First-principles data

Calculations on interstitial Au in monoclinic HfO2 in P21/c (net spin 1 μB at charge 0 and 0 μB at charge -1) with HSE06 (remark: one charge is never the lowest (negative U)) yield a (0/1-) charge transition level above the VBM of 3.58 eV and a (0/1-) charge transition level below the CBM of 2.14 eV.

Calculations on the vacancy–magnesium complex (V(C)–Mg(Si)) in 4H-SiC in P63mc, No. 186 (on a hexagonal C lattice site and a quasi-cubic Si lattice site, total spin moment 0 μB in the 0 charge state and 1 μB in the -1 charge state) with HSE06 yield a (0/1-) charge transition level above the VBM of 2.26 eV and a (0/1-) charge transition level below the CBM of 0.88 eV.

With r2SCAN, we obtain for amorphous indium gallium oxide (In:Ga = 2:1 in atomic ratio) with interstitial oxygen (site of a peroxide dumbbell at defect charge 0, one O lying 1.88 Å from Ga and 2.39 Å from In, its partner 1.90 Å from Ga and 2.23 Å from In) (remark: a learned potential made the glass; not checked against measurements, and a related check on crystals missed; one site in one model) a (0/2-) charge transition level above the VBM of 0.47 eV.

With G0W0@r²SCAN + r²SCAN relaxation energies, we obtain for a gold interstitial defect (Au(i)) in GaAs (remark: a lower state may be missing; spin-orbit coupling matters here, and is left out; less sure for a partly filled d or f shell; not converged with the cell's size; not checked against measurements) a (1+/1-) charge transition level above the VBM of 1.28 eV.